compound & space group & method & least principal strain coefficient in a field along the polar axis [pC/N] & largest coupling of a shear thickness vibration [%] & largest transverse coefficient e31,f of a clamped film [C/m²] & largest harvesting figure e31,f²/ε [GPa] \\
\hline
H2 Na7 O12 P3 & Pmn2$_{1}$ & PBEsol & -10.7 & 14.6 & 0.74 & 5.5 \\